Computed values

crystal; symmetry; case; theory; remark; result
Pb3VN3; Cmcm; -; vdW-DF-cx; -; N(E) within ~0.4 eV of EF 0.314 states/eV per atom
GeGaF5; C2/c; on the lattice of SnGaF5; DFT (r2SCAN); -; calculated minimum direct energy gap 4.625 eV
Ni4Ag3In3; P2/m, #10; -; DFT (r2SCAN); -; average distance from the Ag site to the atoms in its nearest-neighbour shell 2.803 Å
Ag2NiSiTe4; I-42m, #121; -; DFT-PBEsol; -; calculated Eg 0.00 eV
La2SbO2; I4/mmm, #139; on the lattice of Y2SbO2; optB88-vdW; -; N(E) within ~0.2 eV of EF 0.166 states/eV per atom
PuRu2Si2; Fmmm, #69; +3.6% biaxial strain in the (001) plane, other dimensions held; optB86b-vdW; not the ground state; magnetic moment per atom 0.00 Bohr magnetons per atom
Ga4SnSb2Te; Fmm2, #42; -; DFT (r2SCAN); -; cell volume per atom 29.4 Å³/atom
Hf2PtTe6; R-3, #148; -; r2SCAN+D3(BJ); -; bulk elastic modulus 26 GPa
Ca2LaInSi; I4mm; -1% biaxial strain in the (001) plane; DFT-PBEsol; -; cell volume per atom 28.0 Å³/atom
WRh3; I4/mmm, #139; -; hybrid DFT (HSE06); -; bulk elastic modulus 325 GPa
ordered In0.75Ga0.25Te0.25Se0.75; Pm, #6; Pm order with 28% unlike pairs; r2SCAN+D3(BJ); doubtful: it includes the strain energy of another functional's geometry; energy difference ΔE with respect to the Pm arrangement having 39% dissimilar-atom pairs -0.123 meV atom⁻¹
Nb3TaMo4; P4/mmm; -; DFT-PBEsol; -; lowest zone-centre optic mode frequency (negative when imaginary) 60.61 cm^-1
VRe; Imma, #74; -; DFT (LDA); -; "N(E) within ~0.2 eV of EF 0.558 states/eV per atom; mean Fermi speed 5.635 10⁵ m/s"
Mn2PdIn; F-43m, #216; -; SevenNet-l3i5 (machine-learned potential); -; cell volume per atom 16.4 Å³/atom
NbMnFeGa; P-43m, #215; on the lattice of VMnFeGa; hybrid DFT (HSE06); doubtful: the cells may be in different spin or electronic states, so their differences needn't come from the stated change; magnetic moment per atom 0.46 Bohr magnetons per atom
MgHg2Te3; Cc, #9; -; revTPSS; -; electron effective mass m* 0.05 m_e